Simulation summary

DFT-r2SCAN gives MgBeS2 [I-42d] a stiffness matrix element C<sub>11</sub> of 118 GPa, a stiffness matrix element C<sub>12</sub> of 57.7 GPa, a stiffness matrix element C<sub>13</sub> of 61.8 GPa, a stiffness matrix element C<sub>33</sub> of 89.7 GPa, a stiffness matrix element C<sub>44</sub> of 52.1 GPa and a stiffness matrix element C<sub>66</sub> of 42.5 GPa.